Compound & Space group & Method & Electron effective mass [m_e] \\
\hline
La4TeSe3At4 & Cm & SCAN+rVV10 & 1.60 \\